| Crystal | Case | Functional | Remark | Result |
|---|---|---|---|---|
| gas-phase dissociative ionization e⁻ + Nb(NMe2)4 → Nb(NMe2)3 + NMe2⁺ + 2 e⁻ | - | r2SCAN-D4//ωB97X-D3(BJ) | not checked against measurements; a ground state's spin is unsure; the ion is taken intact, though it has a lower isomer | minimum energy thermochemically required for the reaction at 0 K 11.94 eV |
| gas-phase abstraction Nb((CH3)3CN)(N(CH3)2)3 + H → Nb(CH3C(CH2)(CH3)N)(N(CH3)2)3 + H2 | - | ωB97M-V//ωB97X-D3(BJ) | - | Eckart tunneling coefficient of the highest-lying transition state at 100 °C 3.7; Eckart tunneling coefficient of the highest-lying transition state at 200 °C 2.2; Eckart tunneling coefficient of the highest-lying transition state at 300 °C 1.7; Eckart tunneling coefficient of the highest-lying transition state at 400 °C 1.5 |
| missing oxygen atom in amorphous In-Ga oxide with an In-to-Ga atomic ratio of 3:1 | mean over sites | DFT-r2SCAN | a learned potential made the glass; not checked against measurements; the RPA puts such levels lower in energy; leaves out sites that trap nothing, so probably too deep for the whole film; some of its traps are shallow in r2SCAN, and may ionise in a larger cell | (+2/0) defect level below the bottom of the conduction band -0.57 eV; E$_{C}$ − ε(+2/0) after any downhill hop in each charge state -0.78 eV; ε(+2/0) below the CBM, with both charge states at the same site -0.35 eV |
| I in place of one Nb atom 4.6 Å below the Nb(110) surface | - | RPBE on rescaled rev-vdW-DF2 geometries | the same calculation in rev-vdW-DF2 missed its lab check on pure metals | incorporation energy of I in place of Nb (I supplied by gaseous HI minus ½ H$_{2}$, displaced atom going to crystalline Nb) 1.65 eV |